Calculated properties

formula, symmetry, system, functional, D(E) averaged from about 0.4 eV below to about 0.4 eV above EF [states/eV per atom], spin polarization ratio near the Fermi energy [%], net magnetic moment of the simulation cell (spin only) [μB], maximum local spin moment [μB]
VNiGa, I4mm, "neutral V-on-Ni antisite, 27-atom cell", LDA, 0.867, -1.55, 0.901, 0.539